Simulation summary

hydroxylated wurtzite ZnO(0001) surface with 5.6 OH per nm² in bridge sites, O atom (in C2H7O3Sn; bonded to C and Sn) of the adsorbed product of the step O-Sn(OMe)3* + H2O → O-Sn(OH)(OMe)2* + MeOH (earlier: Sn(OMe)4 monomer binds at O-H and loses OMe as MeOH), adsorbate coverage of 0.92 per nm² by r2SCAN ΔSCF on r2SCAN+rVV10 geometries (remark: its lab check passed, but had no case like this; the slab has an unscreened polarization field; the product may have lower forms) -> final-state (screening) part of the O 1s shift (relative to the substrate's own line) 1.04 eV
Al<sub>2</sub>O<sub>3</sub> on the cation-terminated In<sub>0.5</sub>Ga<sub>0.5</sub>As(001) surface, O atom (bonded to 1 Al at 1.81 Å, 1 Ga at 1.97 Å and 1 In at 2.15 Å; 5.0 Å from the defect's centre; 0.2 Å into the amorphous Al2O3 from the interface) at an O vacancy (charge +2; at the interface) in a stack by PBEsol ΔSCF on HSE06 geometries (remark: atoms' shifts narrowly missed their lab check; one small model of the interface; the alloy is an ordered stand-in) -> final-state (screening) part of the O 1s shift (relative to the same atom without the defect) -0.17 eV